Computed values

When CuYS2 [No. 14] is calculated with DD-r²SCANH, the theoretical largest gap near EF is 2.309 eV and the theoretical energy of the lowest unoccupied state relative to the highest occupied state is 2.309 eV.
When Sn3Pb3SSe5 [No. 156] is calculated with LC-ωPBE+SOC, the theoretical largest gap near EF is 3.641 eV and the theoretical energy of the lowest unoccupied state relative to the highest occupied state is 3.641 eV.